First-principles data

At the GGA-PBE level, 2H-GaSb shows a unit-cell parameter a of 4.382 Å, a lattice parameter c of 7.224 Å, a D_calc of 5.294 g/cm^3 and a mean NN distance of 2.689 Å. As measured, GaSb (zincblende, F-43m) has a density of 5610 kg/m³ (298 K).